Calculated properties

Compound, Case, Theory, Remark, Vertical emission energy for radiative capture of an electron by the defect in charge state +4 [eV], Vertical photoionization energy for electron emission from charge state +3 [eV]
monoclinic HfO2, "Ir interstitial (Ir_i), net spin 1 μB at charge +4 and 0 μB at charge +3", HISS, an unsure charge correction; such values missed their lab check, 4.43, 6.29